{"compound": "VTlK2Se4", "space_group": "I-42m", "system": "at 0.5 GPa", "method": "HSE06 hybrid DFT", "theoretical minimum direct band gap [eV]": 2.186}
{"compound": "MgCd4Te5", "space_group": "I-4m2", "method": "optB88-vdW", "theoretical minimum direct band gap [eV]": 0.827}
{"compound": "InSc3N4", "space_group": "Pmmm", "system": "+2.4% biaxial strain parallel to (010), zero out-of-plane strain", "method": "HSE12", "theoretical minimum direct band gap [eV]": 2.159}
{"compound": "Mg3ZnO4", "space_group": "Cmmm", "system": "-1% biaxial strain in the (001) plane", "method": "B3LYP", "theoretical minimum direct band gap [eV]": 5.883}
{"compound": "Ba2AuSb", "space_group": "Fm-3m", "system": "+4.5% biaxial strain in the (001) plane, other dimensions held", "method": "M08-HX", "theoretical minimum direct band gap [eV]": 3.152}
{"compound": "AlBNP", "space_group": "P3m1", "system": "at 10 GPa", "method": "M06-2X", "theoretical minimum direct band gap [eV]": 4.785}
{"compound": "RbPt2Se3", "space_group": "R-3m", "method": "HSE06 hybrid DFT", "theoretical minimum direct band gap [eV]": 1.720}
{"compound": "antifluorite SnCa2", "system": "uniaxially strained by -1% along [001]", "method": "TM", "theoretical minimum direct band gap [eV]": 0.636, "experiment": "unstrained SnCa2 (PbCl2 type, Pnma): band gap = 0.9 eV"}
{"compound": "Sc2HgSeTe3", "space_group": "P1", "method": "HSE06 hybrid DFT", "theoretical minimum direct band gap [eV]": 2.073}
{"compound": "chalcostibite CuSbS2", "system": "uniaxially strained by -2.4% along [010]", "method": "RS-DDH", "theoretical minimum direct band gap [eV]": 1.658, "experiment": "unstrained CuSbS2 (Pnma): smallest direct gap = 1.6 eV (300 K, optical absorption)"}
{"compound": "CdAuAgSiS4", "space_group": "I-4", "method": "r2SCAN meta-GGA", "theoretical minimum direct band gap [eV]": 1.055}
{"compound": "KBrI2", "space_group": "P63/mmc", "method": "r2SCAN meta-GGA", "theoretical minimum direct band gap [eV]": 1.889}